DFT results

HSE06 predicts that a (010) film of Y3Sc2InN6 (about 7 Å thick ({110} on the underlying tetragonal axes), with La for the outermost Y) has an electron affinity of 1.49 eV. In experiments on HfO2 (phase not stated), the electron affinity is 2.5 eV. PBEsol predicts that m-HfO2 (010) (10.3 Å slab) has an electron affinity of 1.74 eV. HSE06 predicts that C1 Ca1 F1 K1 O3 (11-20) [#187] (5.2 Å slab) has an electron affinity of 1.47 eV. PBE+D3(BJ) predicts that ordered Mg0.25Zn0.75O (010) [#8] (4.9 Å slab) has an electron affinity of 3.95 eV. r2SCAN gives α-quartz-type BeF2 (0001) (10.6 Å slab) an electron affinity of 2.20 eV. PBE predicts that the (100) surface of SrBr2 [Pnma] (11.5 Å film) has an electron affinity of 2.35 eV. PBEsol gives Cd2 Hg1 S2 Te1 (11-20) [#156] (8.6 Å slab) an electron affinity of 4.41 eV. PBEsol predicts that the (010) surface of γ-Y2Si2O7 [P21/c] (16.2 Å film) has an electron affinity of 2.30 eV.